crystal & symmetry & theory & remark & energy of mixing ΔE_mix (reference states: BaNiO3 and SrNiO3, both in space group P63/mmc) [meV atom⁻¹] \\
\hline
BaSrNi2O6 & P-6m2 & PET-OMAD-S (machine-learned potential) & doubtful: the cell and its end members may not have kept one structure & 11.02 \\